PBEsol gives Al2BP3 (P3m1) (-2.4% biaxial strain in the (0001) plane, other dimensions held) an energy relative to the unstrained cell of 14.55 meV/atom and a mean in-plane stress, positive in tension of -5.819 GPa. rev-vdW-DF2 predicts that rhombohedral carbon (R-3m) (-1% biaxial strain in the (0001) plane) has an energy relative to the unstrained cell of 7.577 meV/atom and a mean in-plane stress, positive in tension of -12.75 GPa. PET-OMat-S (machine-learned potential) gives O3-NaScO2 (+2% biaxial strain in the (0001) plane, other dimensions held) an energy relative to the unstrained cell of 9.344 meV/atom and a mean in-plane stress, positive in tension of 5.968 GPa. MEAM (force field) gives wurtzite AlN (P63mc) (+4.5% biaxial strain in the (0001) plane) an energy relative to the unstrained cell of 35.81 meV/atom and a mean in-plane stress, positive in tension of 10.68 GPa. EDIP (force field) predicts that 2H-silicon carbide (P6_3mc) (+3% biaxial strain in the (0001) plane, other dimensions held) has an energy relative to the unstrained cell of 32.40 meV/atom and a mean in-plane stress, positive in tension of 16.11 GPa. PET-MAD-S 1.6 (machine-learned potential) predicts that Ruddlesden-Popper strontium orthotitanate (-3% biaxial strain in the (001) plane) has an energy relative to the unstrained cell of 23.49 meV/atom and a mean in-plane stress, positive in tension of -9.872 GPa. rev-vdW-DF2 predicts that indium(III) phosphide (+3% uniaxial strain along [001]) has an energy relative to the unstrained cell of 4.016 meV/atom and a uniaxial stress, positive in tension of 1.680 GPa. Stillinger-Weber (force field) predicts that zinc-blende CdSe (F-43m) (+1.6% biaxial strain in the (001) plane) has an energy relative to the unstrained cell of 4.010 meV/atom and a mean in-plane stress, positive in tension of 1.423 GPa. PET-MAD-S 1.6 (machine-learned potential) gives trigonal Al3 Cu2 (P-3m1) (+2% biaxial strain in the (0001) plane, other dimensions held) an energy relative to the unstrained cell of 9.492 meV/atom and a mean in-plane stress, positive in tension of 4.969 GPa. SevenNet-0 (machine-learned potential) predicts that KO3Br (R3m) (+3.6% biaxial strain in the (0001) plane) has an energy relative to the unstrained cell of 6.592 meV/atom and a mean in-plane stress, positive in tension of 1.377 GPa. r2SCAN gives tetragonal silicon disulfide (-1.5% biaxial strain in the (001) plane) an energy relative to the unstrained cell of 0.887 meV/atom and a mean in-plane stress, positive in tension of -0.381 GPa. LDA predicts that trigonal Ge1 S1 Se1 (P3m1) (-1.5% uniaxial strain along [0001]) has an energy relative to the unstrained cell of 0.496 meV/atom and a uniaxial stress, positive in tension of -0.526 GPa. GFN1-xTB (tight binding) gives cubic boron arsenide (+0.8% uniaxial strain along [001]) an energy relative to the unstrained cell of 0.656 meV/atom and a uniaxial stress, positive in tension of 1.986 GPa. PET-OMAD-S (machine-learned potential) predicts that cubic cesium hexachlorotitanate (Fm-3m) (+0.8% biaxial strain in the (001) plane) has an energy relative to the unstrained cell of 0.227 meV/atom and a mean in-plane stress, positive in tension of 0.152 GPa. PBEsol gives hexagonal lithium peroxide (P6_3/mmc) (-1.5% biaxial strain in the (11-20) plane) an energy relative to the unstrained cell of 2.584 meV/atom and a mean in-plane stress, positive in tension of -2.858 GPa. r2SCAN predicts that cubic rubidium selenide (-2.25% biaxial strain in the (001) plane, other dimensions held) has an energy relative to the unstrained cell of 5.306 meV/atom and a mean in-plane stress, positive in tension of -0.883 GPa. MACE-MPA-0+D3(BJ) (machine-learned potential) predicts that 2H-SnS2 (P-3m1) (-1.6% biaxial strain in the (0001) plane) has an energy relative to the unstrained cell of 6.649 meV/atom and a mean in-plane stress, positive in tension of -3.084 GPa. rSCAN gives α-GeTe (R3m) (+1% biaxial strain in the (0001) plane) an energy relative to the unstrained cell of 1.573 meV/atom and a mean in-plane stress, positive in tension of 0.897 GPa. PET-OMat-S (machine-learned potential) predicts that gallium(III) arsenide (+1.2% uniaxial strain along [110]) has an energy relative to the unstrained cell of 1.002 meV/atom and a uniaxial stress, positive in tension of 1.134 GPa. PET-OMAD-S (machine-learned potential) gives B2 RhAl (Pm-3m) (-0.5% uniaxial strain along [111]) an energy relative to the unstrained cell of 0.297 meV/atom and a uniaxial stress, positive in tension of -1.455 GPa. PET-OMat-S (machine-learned potential) gives fluorite cadmium(II) fluoride (Fm-3m) (+2.25% biaxial strain in the (001) plane) an energy relative to the unstrained cell of 7.275 meV/atom and a mean in-plane stress, positive in tension of 3.749 GPa. Tersoff (force field) gives zinc(II) oxide (+1.5% uniaxial strain along [0001]) an energy relative to the unstrained cell of 1.236 meV/atom and a uniaxial stress, positive in tension of 2.290 GPa. LDA predicts that OsAl2 (I4/mmm) (-1% biaxial strain in the (110) plane) has an energy relative to the unstrained cell of 4.134 meV/atom and a mean in-plane stress, positive in tension of -4.996 GPa. PET-OMAD-S (machine-learned potential) predicts that gallium(III) phosphide (-0.8% biaxial strain in the (001) plane) has an energy relative to the unstrained cell of 1.039 meV/atom and a mean in-plane stress, positive in tension of -1.016 GPa. Tersoff (force field) gives hexagonal Ge1 Si1 (P-6m2) (+3.6% biaxial strain in the (0001) plane) an energy relative to the unstrained cell of 32.30 meV/atom and a mean in-plane stress, positive in tension of 6.377 GPa. PBEsol gives wurtzite boron phosphide (+1% biaxial strain in the (0001) plane) an energy relative to the unstrained cell of 3.282 meV/atom and a mean in-plane stress, positive in tension of 4.528 GPa. SevenNet-l3i5 (machine-learned potential) predicts that rhombohedral dibarium nitride (R-3m) (+3% biaxial strain in the (0001) plane, other dimensions held) has an energy relative to the unstrained cell of 11.25 meV/atom and a mean in-plane stress, positive in tension of 1.579 GPa. PET-OMAD-S (machine-learned potential) predicts that CsCl-type ruthenium monosilicide (-0.75% uniaxial strain along [110]) has an energy relative to the unstrained cell of 0.588 meV/atom and a uniaxial stress, positive in tension of -2.052 GPa. PBEsol+D3(BJ) predicts that cubic cesium auride (Pm-3m) (-0.5% biaxial strain in the (001) plane) has an energy relative to the unstrained cell of 0.099 meV/atom and a mean in-plane stress, positive in tension of -0.098 GPa. PET-OMAD-S+D3(BJ) (machine-learned potential) gives rhombohedral Al1 N2 Sc1 (R-3m) (-0.8% biaxial strain in the (0001) plane) an energy relative to the unstrained cell of 2.147 meV/atom and a mean in-plane stress, positive in tension of -4.606 GPa. PBE predicts that NaCl-type lithium iodide (-1% uniaxial strain along [001]) has an energy relative to the unstrained cell of 0.251 meV/atom and a uniaxial stress, positive in tension of -0.296 GPa. PBE predicts that 2H-zinc sulphide (+0.8% uniaxial strain along [0001]) has an energy relative to the unstrained cell of 0.448 meV/atom and a uniaxial stress, positive in tension of 0.947 GPa.